{"compound": "beta-NiGa", "method": "revTPSS", "density of states within about 0.2 eV of the Fermi energy [states/eV per atom]": 0.419, "average electron speed at the Fermi level [10⁵ m/s]": 7.421, "isotropic shear modulus μ (Hill approximation) [GPa]": 53.44, "Hill Young's modulus E_H [GPa]": 146.1, "C11 [GPa]": 206.6, "C12 [GPa]": 170.6}